According to r2SCAN on r2SCAN+rVV10 geometries, an O atom (in C5H7O2; bonded to C, and to Al of the surface; accepting an H bond from O; one of 2 alike) of reacted acetylacetone (enol) (split into C5H7O2 (on Al) and H (on O)) on clean α-Al₂O₃(11̄02) slab (coverage 0.82 per nm²) (remark: other products may be lower) has a net Bader charge of the oxygen atom in the ground state of -1.35 e, a Bader charge of O with the core hole (hole charge included) of -0.79 e, a gain in QTAIM electron population of the adsorbate due to the core hole (exaggerates the charge transfer) of 0.13 and a max–min spread in initial-state O 1s chemical shifts among like atoms of 0.24 eV.

At the r2SCAN with a full core hole level, an O atom (of a hydroxyl; neighbours In at 2.11 Å (which has 6 O), In at 2.20 Å (6 O), In at 2.33 Å (6 O); H at 0.974 Å; 0.97 Å from the defect) at interstitial H (charge +1; as a hydroxyl; nearest metals In at 2.5 Å, In at 2.6 Å, In at 2.6 Å, In at 3.0 Å and In at 3.4 Å) in In₂O₃ in the amorphous state (1 eV broadening, energy scale calibrated to ZnO's measured peak) (remark: such values missed their lab check; a learned potential made the glass) shows a photon energy at which the O K-edge absorption cross section first reaches 0.25 Mb of 534.00 eV, a centroid energy of the O K-edge absorption spectrum between 528 and 548 eV of 539.21 eV, an O K-edge NEXAFS peak position (1st of 2) of 536.3 eV and an absorption peak position E_peak at the O K edge (peak 2 of 2) of 541.8 eV.

At the PBEsol ΔSCF on r2SCAN+rVV10 geometries level, a C atom (in a molecule with no bond to the surface; bonded to H and 2 N; C-N 1.32 to 1.34 Å) of intact adsorbed 1,2,4-triazole on Si(100)-(2×1) with every dimer capped by one OH and one H, the OH groups aligned on one side of the row (coverage 0.85 per nm²) (remark: not checked against measurements; the surface is metastable, as it has a lower form) shows a core-level C 1s binding-energy shift (relative to C bonded to H and 2 N in gaseous triazole, 1.32 and 1.34 Å from its heavy neighbours) of -1.36 eV.

At the HISS level, an O vacancy near the interface of SiO2 on Si(001) (model 2) (1.4 Å into the Si from interface 1, total charge 0, reaction: Si-Si + HCl → Si-Cl + H-Si) (remark: one path at one site in one model; may include a change elsewhere in the stack; not checked against measurements) shows an initial-state energy relative to the isolated neutral site and gas-phase HCl of 0.08 eV, an energy of the transition state with respect to the neutral site plus free HCl of 1.74 eV and a final-state energy relative to the isolated neutral site and gas-phase HCl of 0.09 eV.

According to r2SCAN+rVV10, the point defect Pt_{Bi} in monoclinic BiSbTe₃ (space group P2/m) (an ordered alloy) (remark: the spin is unsure) has an unpaired electron number in the q = +1 state of 0.0, an unpaired electron number in the q = 0 state of 1, an unpaired electron number in the q = -1 state of 0.0 and a Pt site-projected magnetic moment inside the PAW augmentation sphere, defect charge 0 of 0.27 μB.

At the HSE06 ΔSCF on r2SCAN geometries level, vanadium (V, which isn't a vacancy) on Hf's site in HfSiO4 (space group I41/amd) (charge +1, atom: Hf with 8 O at 2.11 to 2.37 Å, 3.6 Å from the defect) (remark: such values missed their lab check, which had only other elements; the frozen core may make Hf's shifts 10 to 20% too large) shows a Hf 4f binding energy shift with respect to the pristine bulk of 0.26 eV.

According to binary-encounter-Bethe (BEB) theory on G0W0 levels//ωB97X-D3(BJ), gaseous P4 (name: tetraphosphorus) (remark: not checked against measurements) has a 10 eV total electron ionisation (EI) cross-section of 0.154 Å², a 12 eV total electron ionisation (EI) cross-section of 1.77 Å², a 15 eV total electron ionisation (EI) cross-section of 4.66 Å², a 20 eV total electron ionisation (EI) cross-section of 8.52 Å², a 30 eV total electron ionisation (EI) cross-section of 13.0 Å² and a 50 eV total electron ionisation (EI) cross-section of 15.4 Å².

At the r2SCAN ΔSCF on r2SCAN+rVV10 geometries level, a surface Ta atom (bonded to 5 N, and to O of the adsorbate; 0.6 Å below the adsorbate-free surface's top heavy atom; one of 2 alike) beside intact adsorbed CF3COOH on bare, distorted (100) surface of cubic TaN (coverage 0.65 per nm²) (remark: its lab check passed, but had no case like this; the thin slab distorts; the surface is metastable, as it has a lower form; the slab is probably too thin, so it may be 0.4 eV off) shows a Ta 4f7/2 CLS relative to the substrate component of 0.11 eV, a Ta 4f7/2 CLS in the initial-state approximation, relative to the substrate peak of 0.03 eV and a ΔBE_final(Ta 4f7/2) vs. substrate peak of 0.08 eV.

At the BEEF-vdW on rev-vdW-DF2 geometries level, an ordered monolayer of the amine C12H27N (R-NH2 → RNH2*, R = dodecyl) on Nb(110) (clean surface) (5.21 molecules per nm², 2 per cell) (remark: not checked against measurements) shows a grafting energy per molecule from the vapour onto the ungrafted surface (favourable when negative) of -1.35 eV and a work function Φ of the uncoated substrate of 4.68 eV.

At the ωB97M-V/SMD//B3LYP-D4 level, the aqueous cleavage of the B-O bond of [BF3-OSiH3]⁻ (a cluster model of borosilicate glass) by water (3 further explicit waters, in pure water, direct path with no adduct) (remark: this method missed its lab check) shows a ΔE‡_elec(gas) contribution to ΔG‡ (25 °C) of 112.6 kJ/mol, a solvation part of ΔG_act (continuum model, T = 25 °C) of 13.9 kJ/mol, a ZPE contribution to ΔG‡ at 25 °C of -4.1 kJ/mol, a ΔH‡_thermal (25 °C, excl. ZPE) of 5.4 kJ/mol and an entropic contribution (−TΔS‡) to the Gibbs free energy of activation at 25 °C of 30.2 kJ/mol.

At the HSE06 on r2SCAN geometries level, an In atom (neighbours O at 2.05, 2.09, 2.10, 2.14 and 2.40 Å; nearest metal Zn at 2.95 Å; 3.5 Å from the defect) at interstitial H (charge +1; as a hydroxyl; nearest metals Zn at 2.4 Å, In at 2.6 Å, In at 2.8 Å, In at 2.8 Å and In at 3.4 Å) in amorphous In-Zn mixed oxide with a molar In-to-Zn ratio of 2:1 (remark: such values missed their lab check, which had only other elements; a learned potential made the glass; includes a lasting rearrangement of the glass) shows a ¹¹⁵In quadrupolar coupling constant C_Q of -265 MHz and an asymmetry parameter of the nuclear quadrupole interaction of 0.63.

At the rev-vdW-DF2 level, Al(CH₃)₂Cl(a) → Al(CH₃)Cl(a) + CH₃(a) at the Al-terminated Ni₂Al₃(101̄1) surface (remark: this method missed its lab check) shows an energy barrier for the surface reaction from the adsorbed initial state of 0.23 eV and a transition-state energy relative to the gas-phase reactant of -1.48 eV.